1. Y₄Al₄O₁₁ [Pm, No. 6]: r²SCAN (remark: signs depend on the cell's orientation) piezoelectric stress coefficient (e31) -0.14 C/m², piezoelectric stress coefficient (e32) -0.05 C/m², piezoelectric stress coefficient (e33) 0.08 C/m², piezoelectric stress coefficient (e35) -0.04 C/m²
2. half-Heusler ScPtSb [F-43m]: r²SCAN (remark: signs depend on the cell's orientation) piezoelectric stress coefficient (e14) 0.10 C/m²